Calculated properties

r²SCAN+rVV10 predicts that PdPt₂P₆ [#58] has a shear modulus μ of 105 GPa and a modulus of elasticity of 263 GPa.

r²SCAN predicts that Sr₃LaO₄ (101) [#139] has a γ_surf of 0.72 J m-2.

Boltzmann equation in PET-OMat, on a structure that the potential relaxed and DFT didn't gives ZnMo₂F₈ [#2] (temperature: 300) a MLIP-BTE fraction of phonon thermal conductivity arising from intermode tunneling at 300 K of 17.04 %, a τ_4ph⁻¹/τ_tot⁻¹ for heat-carrying phonons at T = 300 K (machine-learned potential, Boltzmann equation) of 23.1 %, a κ-weighted median phonon MFP (MLIP, BTE, 300 K) of 9.0 nm, a κ_lat (a axis, 300 K, MLIP-BTE) of 2.59 W/m-K, a lattice contribution to the thermal conductivity along b at 300 K (Boltzmann transport, ML interatomic potential) of 2.16 W/m-K and a MLIP-based BTE lattice thermal conductivity along c at 300 K of 1.49 W/m-K.

r²SCAN predicts that AuBe₂ (101̄1) [#194] has a γ_surf of 1.55 J m-2.

r²SCAN+rVV10 predicts that Si₃BC₃P [#160] has a shear modulus μ of 194 GPa and a modulus of elasticity of 445 GPa.

r²SCAN predicts that SrCa₆Pd₃O₁₂ (010) [#13] has a γ_surf of 1.06 J m-2.

r²SCAN gives Ca₂PO₃N [#19] (no spin) a calculated density of 3.34 g/cm³ and a cohesive energy of the solid of 5.63 eV atom⁻¹.

r²SCAN gives Ta₂Os₄ZnSn (001) [#123] a γ_surf of 3.00 J m-2.

a learned potential, in random cells that it relaxed and DFT didn't predicts that Y₃Pd₇Au₂ [#123] (pair: Au Pd) has a MLIP ordering energy (MLIP-relaxed cells, no DFT relaxation) of 8 meV atom⁻¹.

r²SCAN gives HfTa₂ON₄ [#63] a net magnetization of 0.00 μB per atom.

r²SCAN predicts that La₂Si₂As₂P₃H [#4] has an average volume per atom of 21.4 Å^3/atom.

Boltzmann equation in the hybrid HSE06, with Si's mass set to 9 gives BeSiN₂ [#115] (temperature: 300, mass of: Si, mass: 9.0) an off-diagonal share of the phonon thermal conductivity at 300 K in an HSE06 BTE calculation with the mass of one atomic species changed of 0.01 %, a four-phonon scattering fraction for heat-carrying phonons at 300 K (BTE, HSE06, one element's mass changed) of 4.3 %, a Λ_50% of κ_L accumulation (300 K, BTE, HSE06, one element's mass changed) of 176.8 nm, an a-axis lattice thermal conductivity at 300 K (BTE, HSE06, atomic mass of one element modified) of 523.07 W/m-K, a lattice thermal conductivity along the b axis at 300 K from the Boltzmann transport equation in HSE06 with the atomic mass of one element changed of 523.07 W/m-K and a c-axis κ_L at 300 K (HSE06, phonon BTE, one element's mass modified) of 353.98 W/m-K.

r²SCANh gives NaBiTi2O2F8 [C2] (remark: without LO-TO splitting) a highest phonon wavenumber at q = 0 (without LO–TO splitting) of 832 cm⁻¹.

r²SCAN predicts that MoAl₂As₂S₂ [#160] has a static k value of 11.7.

rev-vdW-DF2 predicts that As₂Te₂Se [#4] has a net magnetization of 0.00 μB per atom.

HSE06+D3 gives SnONH [R3m] a calculated E_gap of 3.58 eV.

r²SCAN predicts that Sc₃HfN₄ [#12] has a net magnetization of 0.00 μB per atom.

r²SCAN predicts that La4NdRu4As2P2O6 [I4mm] (remark: 4f levels left out) has a calculated E_gap of 0.00 eV.

r²SCAN+D4 predicts that Zr2TeO6 [P21/c] has a bulk modulus K of 108 GPa.

phonons alone in r²SCAN, at 300 K gives Hf₃RuOs₂ [#65] a mean free path of conduction electrons at 300 K with the r2SCAN meta-GGA of 65.0 nm.

DD-r²SCANH with spin-orbit coupling gives BaTiO(TeO3)2 [Ama2] a difference between the lowest direct and fundamental band gaps (E_dir − E_g) in DD-r2SCANH of 0.13 eV.

r²SCAN predicts that the (11-2) surface of ZnAlP2N5 [Cm] has a γ_surf of 1.72 J m-2.

r²SCAN predicts that SrPbLa₂Ni₂Ru₂O₁₂ [#1] has a calculated density of 7.40 g/cm³, an energy above the lowest-energy combination of other phases of 6 meV atom⁻¹ and a cohesive energy of the solid of 5.51 eV atom⁻¹.

r²SCAN predicts that Na₂BaGa₂O₂N₂ [#84] has a bulk modulus K of 92 GPa.